Calculations on TiMnRhPb [F4̄3m] with DFT (LDA) yield a density of states within about 0.2 eV of the Fermi energy of 0.396 states/eV per atom, a Fermi-surface average of v_F of 1.616 10⁵ m/s, a VRH shear modulus G of 75.21 GPa, an isotropic Young's modulus in the Voigt–Reuss–Hill (VRH) scheme of 200.7 GPa, an elastic modulus C11 of 294.6 GPa and an elastic modulus C12 of 155.6 GPa.